Computed values

At the ωB97M-V/C-PCM//B3LYP-D4 level, aqueous Y-O scission with F⁻ as the etching species (Y(OH)F(H2O)-OY(OH)2(H2O) cluster for Y2O3) (microsolvated by 3 additional H2O, etchant at 1 M, associative route (new group binds the metal first), not the lowest identified) (remark: this method missed its lab check; the metal has fewer neighbors than in many solids, so may react far more easily than its film; the metal may hold too few waters; ωB97M-V's barriers on metals are below measured ones; forms with a further bridge, which can be much lower, were left out) shows a Gibbs energy barrier at 25 °C (largest rise from the reactants or any minimum reached first) of 64.0 kJ/mol.
According to ωB97M-V/C-PCM//B3LYP-D4, the aqueous cleavage of the Si-O bond of Si(OSiH3)2Cl-OSiH3 (a cluster model of SiO2) by water (helped by H3PO4) (3 further explicit waters, etchant at 1 mol/L, associative path) (remark: this method missed its lab check) has a Gibbs energy barrier at 25 °C (largest rise from the reactants or any minimum reached first) of 91.0 kJ/mol and a log10 of the Eyring rate per bond in s⁻¹ (25 °C, 1 mol/L of etchant) of -3.1.
According to ωB97M-V/SMD//B3LYP-D4, the aqueous cleavage of the Hf-O bond of Hf(OH)3-OY(OH)2(H2O) (a cluster model of doped or mixed HfO2) by HF2⁻ (3 additional explicit waters, etchant concentration 1 mol/L, via initial coordination of the entering group to the metal) (remark: this method missed its lab check; rough, as its top isn't a saddle; the metal has fewer neighbors than in many solids, so may react far more easily than its film; the metal may hold too few waters; ωB97M-V's barriers on metals are below measured ones; forms with a further bridge, which can be much lower, were left out) has a Gibbs energy barrier at 25 °C (largest rise from the reactants or any minimum reached first) of 53.8 kJ/mol and a log10 of the Eyring rate per bond in s⁻¹ (25 °C, 1 mol/L of etchant) of 3.4.
According to PBE0-D3(BJ)/SMD//B3LYP-D4, the aqueous cleavage of the Si-O bond of Si(CH3)2(OSi(CH3)3)-OSi(CH3)3 by acid hydrolysis with H3O⁺ (3 additional explicit water molecules, 1 M etchant, associative pathway, not the lowest path found) (remark: this method missed its lab check; probably too high, as the hydronium must stay beside the bond) has a Gibbs energy barrier at 25 °C (largest rise from the reactants or any minimum reached first) of 96.1 kJ/mol.
At the ωB97M-V/C-PCM//B3LYP-D4 level, the aqueous oxidation of the Si-H bond of SiH-H on an edge of a ten-atom cage cut from silicon and capped with H, as on a (100) face (a cluster model of silicon) by HO2⁻ (microsolvated by 3 additional H2O, c(etchant) = 1 mol/L, oxidation in multiple steps) (remark: this method missed its lab check; probably too high, as this functional overestimates saddles with a long O-O bond) shows a Gibbs energy barrier at 25 °C (largest rise from the reactants or any minimum reached first) of 71.6 kJ/mol and a log10 of the Eyring rate per bond in s⁻¹ (25 °C, 1 mol/L of etchant) of 0.2.
At the r²SCAN-D4/SMD//B3LYP-D4 level, the wet-etch step in which aqueous HF2⁻ breaks the Si-O bond of the SiO2 cluster model Si(OH)3-OSi(OH)F2 (3 additional explicit H₂O, etchant at 1 mol L⁻¹, associative reaction path) (remark: this method missed its lab check) shows a Gibbs energy barrier at 25 °C (largest rise from the reactants or any minimum reached first) of 38.2 kJ/mol and a log10 of the Eyring rate per bond in s⁻¹ (25 °C, 1 mol/L of etchant) of 6.1.
According to DLPNO-CCSD(T)/CBS//B3LYP-D4 plus ωB97M-V/SMD solvation, the Ge–H oxidation reaction of Ge(OH)3-H with the HO2⁻ ion in aqueous solution (microsolvated by 3 additional H2O, c(etchant) = 1 mol/L, oxidation in multiple steps) (remark: this method missed its lab check; ωB97M-V's barriers for Ge and SiGe are far above those from measured etch rates) has a Gibbs energy barrier at 25 °C (largest rise from the reactants or any minimum reached first) of 91.4 kJ/mol and a log10 of the Eyring rate per bond in s⁻¹ (25 °C, 1 mol/L of etchant) of -3.2.
At the r²SCAN-D4/SMD//B3LYP-D4 level, the aqueous cleavage of the Ga-O bond of Ga(OH)2(H2O)-OGa(OH)2(H2O) (a cluster model of Ga2O3) by oxalic acid (microsolvated by 3 additional H2O, etchant at 1 M, associative route (new group binds the metal first), not the lowest identified) (remark: this method missed its lab check; rough, as a constrained structure stands in for a saddle; the metal has fewer neighbors than in many solids, so may react far more easily than its film; the metal may hold too few waters; ωB97M-V's barriers on metals are below measured ones; forms with a further bridge, which can be much lower, were left out) shows a Gibbs energy barrier at 25 °C (largest rise from the reactants or any minimum reached first) of 57.0 kJ/mol.